{"compound": "FeZrF6", "space_group": "P-1", "method": "r²SCAN+U", "electric field gradient Vzz at Fe [×10²¹ V/m²]": 19.8, "Fe quadrupolar asymmetry parameter ηQ": 0.04, "electric field gradient Vzz at Zr [×10²¹ V/m²]": 2.96, "Zr quadrupolar asymmetry parameter ηQ": 0.20, "magnitude of e²qQ/h at the Zr site [MHz]": 12.6, "highest-frequency Zr NQR line [MHz]": 3.75}